First-principles data

According to PBEsol ΔSCF on r²SCAN+rVV10 geometries, a Si atom (in CH3Si; bonded to C, and to 4 Mo of the surface) of reacted SiMeCl3 (split into CH3Si (on Mo) and 3 × Cl (on Mo)) on bare Mo(110) (coverage 0.89 per nm²) (remark: not checked against measurements; other products may be lower) has a core-level Si 2p3/2 binding-energy shift (relative to Si bonded to C and 3 Cl in gaseous SiMeCl3, after adding the adsorbate-free surface's work function) of -5.30 eV.
At the PBEsol ΔSCF on r²SCAN+rVV10 geometries level, a Si atom (in a molecule with no bond to the surface; bonded to H and 3 N) of intact adsorbed SiH(NMe2)3 on low-cristobalite SiO2 (101) facet carrying trimethylsilyloxy groups at 2.4/nm² and OH at 2.4/nm² (θ = 0.61 nm⁻²) (remark: not checked against measurements; one of several forms of this termination) shows a Si 2p3/2 binding energy shift referenced to Si bonded to H and 3 N in gaseous SiH(NMe2)3 of -0.35 eV.